Crystal; System; Functional; Remark; Δμ_spin of the ferromagnetic slab (coated − uncoated) [μB per molecule]
bare Ni(111); ordered monolayer of the carboxylic acid C12H25NO2 (R-COOH → RCOO* + ½ H2, R = 11-aminoundecyl), 3.85 molecules per nm², 1 per cell; optB88-vdW on rev-vdW-DF2 geometries; "not checked against measurements; uncertain by about 0.2 μB"; 0.1